Computed values

compound; symmetry; case; method; remark; result
Bi2Sb4SeTe8; -; neutral antisite selenium on the antimony sublattice (site 3 of 4) in a sheet, 30-atom cell; HISS; doubtful; net spin moment of the cell 1 μB
V5Pd; C2/m; (110) surface, 11.4 Å film; WC; -; density of states within about 0.2 eV of the Fermi level 1.022 states/eV per atom
VZn2O4; Fd-3m, cubic; -; PBEsol; -; largest spin moment on one atom 0.962 μB
21R-carborundum; -; cadmium substituting for silicon (site 3 of 7), 4.76% Cd; PBEsol; doubtful: the cell isn't fully relaxed; "net spin moment of the cell 0.880 μB; largest spin moment on one atom 0.110 μB"
Ga3Al2P3Sb2; Imm2; (100) surface, 8.1 Å film; HISS; doubtful: it includes the strain energy of another functional's geometry; surface energy 0.75 J/m2
Al2GaMg2; P2/m, monoclinic; (001) slab, 13.8 Å film; HSE06; -; density of states within about 0.2 eV of the Fermi level 0.419 states/eV per atom
Mo3Nb; Fm-3m, cubic; (110) slab, 6.7 Å film; PBEsol; -; density of states within about 0.2 eV of the Fermi level 1.148 states/eV per atom
SnAu; P4/mmm, tetragonal; (110) slab, 14.6 Å film; r2SCAN; -; "mean distance to the nearest neighbour 2.965 Å; distance between the film's outermost nuclei 12.53 Å; shortest distance between two atoms 2.938 Å"
NiS; P42/mmc; -; PBEsol+DMFT; -; "largest lasting moment of a d shell in the paramagnet 0.153 μB; largest instantaneous moment of a d shell 1.004 μB; mass enhancement of the quasiparticles 1.513"
GaMn3; P63/mmc, hexagonal; (10-10) slab, 4.4 Å film; PBEsol+DMFT; not the ground state; "largest lasting moment of a d shell in the paramagnet 1.973 μB; largest instantaneous moment of a d shell 2.741 μB; mass enhancement of the quasiparticles 4.379"
GaNiTa; P-6m2, hexagonal; (11-20) slab, 10.3 Å film; PET-OMat-S (machine-learned potential); -; surface energy 2.00 J/m2
CeFe2P2; I4/mmm; Y substituting for Ce, 1 in 5; HSE06; doubtful: it includes the strain energy of another functional's geometry; substitution energy -0.03 eV
MgHfTi2C; P4/mmm; neutral Hf vacancy, 30-atom cell; r2SCAN; -; density of states within about 0.4 eV of the Fermi level 0.652 states/eV per atom
Hf4CN; Cmmm, orthorhombic; (010) slab, 15.1 Å film; r2SCAN; -; density of states within about 0.2 eV of the Fermi level 0.540 states/eV per atom
Mo3K2As3; P-6m2, hexagonal; tantalum substituting for molybdenum (site 2 of 2), 1 in 12; r2SCAN; -; "lattice constant a 10.25 Å; lattice constant c 4.456 Å; mean distance from the doped site to its 10 nearest neighbours 2.777 Å; change in volume per atom 1.209 %"
AlY2LaC; P2/m, monoclinic; zirconium substituting for lanthanum, 1 in 6; MACE-MPA-0 (machine-learned potential); -; substitution energy -0.42 eV